Computed values

formula & space group & case & theory & remark & result \\
\hline
Ti2Ni2In & P4_2/mnm & cell and coordinates from the r²SCAN meta-GGA & GGA-PBEsol & - & mean Fermi velocity vF 2.77 ×10⁵ m/s \\
a-InGaZnO (In:Ga:Zn = 5:1:6) & - & In atom (neighbours O at 2.06, 2.15, 2.18 and 2.32 Å; H at 1.81 Å; nearest metal Zn at 3.10 Å; 1.81 Å from the defect) at an O vacancy holding one H (charge -1; as H on metal; the missing O was bonded to 3 In; nearest metals In at 1.9 Å, In at 2.2 Å, In at 2.4 Å, In at 2.5 Å and Ga at 3.6 Å) & LAK ΔSCF on r²SCAN geometries & not checked against measurements; a learned potential made the glass; it may ionize in a larger cell; metals trap two of the electrons, and in HSE06 such forms are almost never as stable as charge +1; includes a lasting rearrangement of the glass; without the cell's charged background, about 0.2 eV higher per unit of positive charge & In 3d binding energy relative to the average for indium in the defect-free film 0.24 eV \\